According to ωB97M-V//ωB97X-D3(BJ), the gas-phase dissociative ionization e⁻ + WO2(NH2)2 → WO2(NH2)⁺ + NH2 + 2 e⁻ (remark: not checked against measurements) has a thermochemical threshold energy at 0 K of 13.05 eV.
At the PBE0-D3(BJ)//ωB97X-D3(BJ) level, the gas-phase electron-impact dissociative ionization e + Se(OH)2 → Se(OH)⁺ + OH + 2e (remark: not checked against measurements) shows a thermochemical threshold energy at 0 K of 11.90 eV.
At the CCSD(T)//ωB97X-D3(BJ) level, the Cl-loss channel forming SiCl2I⁻ in DEA to gaseous SiCl3I (remark: not checked against measurements) shows a thermochemical threshold energy at 0 K of 1.47 eV.
At the PBE0-D3(BJ)//ωB97X-D3(BJ) level, the gas-phase dissociative ionization e⁻ + B(NMe2) → B⁺ + NMe2 + 2 e⁻ (remark: not checked against measurements) shows a thermochemical threshold energy at 0 K of 13.75 eV.
According to CCSD(T)//ωB97X-D3(BJ), the gas-phase dissociative ionization e⁻ + PhEt → CH2Ph⁺ + CH3 + 2 e⁻ (parent molecule: ethylbenzene) has a thermochemical threshold energy at 0 K of 10.52 eV.
According to r²SCAN-D4//ωB97X-D3(BJ), the gas-phase dissociative electron attachment e⁻ + ZrCl(NMe2)2 → Zr(NMe2)2⁻ + Cl (remark: not checked against measurements) has a thermochemical threshold energy at 0 K of 5.18 eV.
According to r²SCAN-D4//ωB97X-D3(BJ), the gas-phase dissociative ionization e⁻ + Si(NH2)(OMe)2 → Si(OMe)2 + NH2⁺ + 2 e⁻ (remark: not checked against measurements) has a thermochemical threshold energy at 0 K of 13.66 eV.
According to PBE0-D3(BJ)//ωB97X-D3(BJ), the dissociative (e,2e) reaction of gas-phase SbH2(NCO) leading to neutral SbH(NCO) and the H⁺ ion (remark: not checked against measurements) has a thermochemical threshold energy at 0 K of 16.24 eV.
According to ωB97M-V//ωB97X-D3(BJ), the gas-phase ion-pair formation e⁻ + MoCl4(NCMe) → MoCl4⁻ + MeCN⁺ + e⁻ (NCMe: acetonitrile) (remark: not checked against measurements) has a thermochemical threshold energy at 0 K of 9.76 eV.
According to B2GP-PLYP-D3(BJ)//ωB97X-D3(BJ), the gas-phase dissociative ionization e⁻ + InH3(NCMe) → InH2(NCMe)⁺ + H + 2 e⁻ (NCMe: acetonitrile) (remark: not checked against measurements) has a thermochemical threshold energy at 0 K of 8.35 eV.
According to ωB97M-V//ωB97X-D3(BJ), dissociative ionization of gaseous Cr(CO)6 by electron impact to give Cr(CO)5 + CO⁺ + 2 e⁻ has a thermochemical threshold energy at 0 K of 15.85 eV.
According to B2GP-PLYP-D3(BJ)//ωB97X-D3(BJ), the gas-phase dissociative ionization e⁻ + GaF2(NH2) → GaF2⁺ + NH2 + 2 e⁻ (remark: not checked against measurements) has a thermochemical threshold energy at 0 K of 12.95 eV.